{"compound": "monoclinic TaNbAsP", "space_group": "Cm, #8", "system": "+2.4% strain along [010], no Poisson relaxation", "method": "PBE", "elastic strain energy [meV per atom]": 8.155, "uniaxial normal stress (compression negative) [GPa]": 6.735}
{"compound": "trigonal Nb₆WC₂N₅", "space_group": "P3m1, #156", "system": "+1% equibiaxial strain in (0001)", "method": "PW91", "remark": "doubtful: it includes the strain energy of another functional's geometry", "elastic strain energy [meV per atom]": -5.504}
{"compound": "NbZrO4", "space_group": "P-4m2", "system": "-0.5% biaxial strain in the (110) plane", "method": "MACE-MPA-0 (machine-learned potential)", "elastic strain energy [meV per atom]": 0.665, "half-trace of the in-plane stress tensor (compression negative) [GPa]": -1.923}
{"compound": "CoPdSi2", "space_group": "P21", "system": "-1% biaxial strain in the (001) plane", "method": "SevenNet-0 (machine-learned potential)", "elastic strain energy [meV per atom]": 1.400, "half-trace of the in-plane stress tensor (compression negative) [GPa]": -1.672}